Calculated properties

## MgHg8Zn3S12 in Fmm2
DFT-r2SCAN results
enthalpy of formation: -0.51 eV per atom

## calcite-type FeBO3
r2SCAN+U results
enthalpy of formation: -2.19 eV per atom

## orthorhombic ScNaSiO4 in Pnma, No. 62
DFT-r2SCAN results
enthalpy of formation: -3.18 eV per atom

## monoclinic Ga2MgCuSi3BN8 in Pc, No. 7
DFT-HSE06 results
enthalpy of formation: -0.85 eV per atom

## tetragonal Cu3FeRa2As4 in P42/mcm, No. 132
DFT-r2SCAN results
enthalpy of formation: -0.59 eV per atom

## LiSc2Ti2N5 in P-1
DFT-HSE06 results
enthalpy of formation: -1.72 eV per atom

## monoclinic Ta4Cu3O12 in C2/m, No. 12
r2SCAN+U results
enthalpy of formation: -2.44 eV per atom

## SrBe11Se12 in P-31m
DFT-HSE06 results
enthalpy of formation: -0.44 eV per atom

## orthorhombic Y2Ca3Ge5 in Cmcm, No. 63
DFT-r2SCAN results
enthalpy of formation: -0.84 eV per atom

## monoclinic Mo3Bi2O12 in P21/c, No. 14
DFT-r2SCAN results
enthalpy of formation: -1.91 eV per atom

## tetragonal Pt19OsNi16Co4 in I4, No. 79
DFT-r2SCAN results
enthalpy of formation: -0.11 eV per atom

## BaIrSb2 in Cmcm
r2SCAN+rVV10 results
enthalpy of formation: -0.79 eV per atom

## HfZrC2 in I41/amd
DFT-r2SCAN results
enthalpy of formation: -1.04 eV per atom

## triclinic InMg8Te6Se3 in P1, No. 1
HSEsol results
enthalpy of formation: -1.03 eV per atom

## orthorhombic Pb2Cs2O3 in Pnma, No. 62
DFT-HSE06 results
enthalpy of formation: -1.19 eV per atom

## trigonal In3Ir2 in P-3m1, No. 164
r2SCAN+rVV10 results
enthalpy of formation: -0.22 eV per atom

## Hf9Ta7N24 in C2
DFT-r2SCAN results
enthalpy of formation: -1.57 eV per atom

## tetragonal Ta2Te in P4/nmm, No. 129
DFT-r2SCAN results
enthalpy of formation: -0.25 eV per atom

## cubic RuTeSe in P213, No. 198
DFT-r2SCAN results
enthalpy of formation: -0.45 eV per atom

## KNaCu2TeS in Pmmn
r2SCANh results
enthalpy of formation: -0.76 eV per atom

## orthorhombic SrCsSb in Pnma, No. 62
HSE06+D3 results
enthalpy of formation: -0.94 eV per atom

## hexagonal GaCa3N3 in P63/m, No. 176
DFT-r2SCAN results
enthalpy of formation: -0.96 eV per atom

## cubic BaO in F-43m, No. 216
r2SCAN+rVV10 results
enthalpy of formation: -2.70 eV per atom
experiment: BaO (Fm-3m): formation enthalpy -133.4 kcal/mol (heat of oxidation per mole of metal)

## orthorhombic ScKF4 in Cmcm, No. 63
DFT-r2SCAN results
enthalpy of formation: -3.91 eV per atom

## tetragonal Ho2PrLaSb2Se2 in I4/mmm, No. 139
DFT-r2SCAN results
enthalpy of formation: -1.75 eV per atom

## PbI2 in I41/amd
r2SCAN+rVV10 results
enthalpy of formation: -0.68 eV per atom
experiment: PbI2 (trigonal, P-3m1): formation enthalpy -175.5 kJ/mol (298 K)

## CuIr7O17 in P-1
DFT-r2SCAN results
enthalpy of formation: -0.82 eV per atom

## Cs2PdSi5Se4S8 in I4/mcm
DFT-r2SCAN results
enthalpy of formation: -0.85 eV per atom

## AlAs in Pbam
DFT-r2SCAN results
enthalpy of formation: -0.58 eV per atom
experiment: AlAs (F-43m): formation enthalpy -27.8 kcal/mol, or -0.603 eV/atom (298 K)

## orthorhombic Ag4SrBaSi2S8 in P222, No. 16
r2SCAN+rVV10 results
enthalpy of formation: -1.05 eV per atom

## trigonal Ni3KSi6 in P-3m1, No. 164
r2SCAN+rVV10 results
enthalpy of formation: -0.32 eV per atom

## monoclinic Hf6Y5La2N15 in Cm, No. 8
DFT-r2SCAN results
enthalpy of formation: -1.90 eV per atom